cubic SnK₂Br₆ was studied in PBEsol, where its conduction-band effective mass equals 0.28 m_e.

Within GLLB-SC, a sheet of ordered Ge₀.₅Sn₀.₅SSe is found to have a direction-averaged hole mass mh (harmonic mean) of 0.470 m_e.

tetragonal PbTiSr₂O₆ (P4/mmm) (external pressure of 7.5 GPa) was studied in PBEsol, where its atomic volume equals 13 Å^3/atom.

Within rev-vdW-DF2, B2NSb (P-6m2) is found to have a theoretical density of 4.198 g/cm3, an average nearest-neighbor distance of 1.933 Å, an a-axis length of 3.348 Å and a mean bond length between the Sb site and its 3 nearest neighbours of 1.933 Å.

Within r2SCAN, KCaWNbO6 (F-43m) is found to have an a-axis length of 7.936 Å, a theoretical density of 6.005 g/cm3, an average nearest-neighbor distance of 2.135 Å, a minimum distance from W to its nearest neighbors of 1.961 Å and a longest W bond length in the first coordination shell of 1.961 Å.

trigonal Ga₃In₂BN₆ (P3m1) was studied in PET-OMAD-S (machine-learned potential), where its atomic volume equals 12 Å^3/atom.

monoclinic VWZr₂N₄ (Cm) was studied in WC, where its electronic DOS in a window of about ±0.2 eV centered on the Fermi energy equals 0.415 states/eV per atom.

trigonal ordered WS₀.₅Se₁.₅ (P3̄m1) (ordered, space group P3̄m1, 5% unlike pairs) was studied in PBE+D3(BJ), where its theoretical density equals 9.161 g/cm3, its average nearest-neighbor distance equals 2.494 Å, its a-axis length equals 3.248 Å and its c lattice constant equals 25.27 Å.